Computed values

compound	symmetry	functional	result
PbBiPuO6	P-31c	r²SCAN+U	nearest-neighbour Pu–O distance 2.01 Å; nearest-neighbour Bi–O distance 2.35 Å; nearest-neighbour Pb–O distance 2.55 Å
Ba2SnTe5	Cm	HSE06	calculated band gap including spin-orbit coupling 0.00 eV